Calculated properties

## barium lanthanum telluride BaLa$_{3}$Te$_{4}$ [Cmmm, orthorhombic]
r2SCAN+rVV10 results
absorption cross section per unit volume of a small sphere in water from 400 to 700 nm: 12 μm²/μm³
absorption cross section per unit volume of a small sphere in water from 700 to 1350 nm: 26 μm²/μm³

## intermetallic Ca$_{3}$Au$_{4}$In$_{4}$ [Immm, orthorhombic]
r2SCAN results
(ρλ)_max (worst transport axis): 24.0 ×10⁻¹⁶ Ω m²

## rhodium tin fluoride RhSnF$_{6}$ [P$\bar{1}$, triclinic]
r2SCAN results
E$_{form}$: -2.2 eV/atom

## full-Heusler Fe$_{2}$TaGa
r2SCAN results
remark: With all its spins parallel, the crystal lies 14 meV per spin above this order in r2SCAN, which is far less than in the model. So its spins don't follow the model, and none of these values can be relied on
average on-site plus induced spin moment μ$_{s}$ per Fe: 1.48 μB

## Au2Zn [Immm]
r2SCAN results
E$_{form}$: -0.2 eV/atom

## TiS2 [R-3m]
r2SCAN+rVV10 results
V$_{zz}$ at the Ti nucleus: -1.72 ×10²¹ V/m²
η$_{Q}$(Ti): 0.00
Ti quadrupolar coupling magnitude: 10.3 MHz
highest nuclear quadrupole resonance frequency of titanium: 2.20 MHz
V$_{zz}$ at the S nucleus: -1.47 ×10²¹ V/m²
η$_{Q}$(S): 0.00

## intermetallic Hf$_{2}$RhPt [Cmcm, orthorhombic]
r2SCAN results
mean imaginary dielectric constant ε₂ due to interband transitions at wavelengths of 800 to 2500 nm: 28

## intermetallic Zr$_{5}$NbZn$_{4}$ [P4/mmm, tetragonal]
r2SCAN results
mean imaginary dielectric constant ε₂ due to interband transitions at wavelengths of 800 to 2500 nm: 35

## cobalt zirconium selenide CoZr$_{3}$Se$_{6}$ [R$\bar{3}$, rhombohedral]
r2SCAN results
E$_{form}$: -1.4 eV/atom

## intermetallic HfMnGa$_{2}$ [Pnma, orthorhombic]
r2SCAN results
cell volume per atom: 16 A^3/atom

## radium lanthanum bromide RaLaBr$_{5}$ [C2/c, monoclinic]
r2SCAN+rVV10 results
mean Bader charge on radium atoms: 1.63 e
mean Bader charge on lanthanum atoms: 2.03 e
mean Bader charge on bromine atoms: -0.73 e

## ι-Ce$_{7}$O$_{12}$
r2SCAN+U results
(ρλ)_max (worst transport axis): 168 ×10⁻¹⁶ Ω m²
current spin polarisation P: 100 %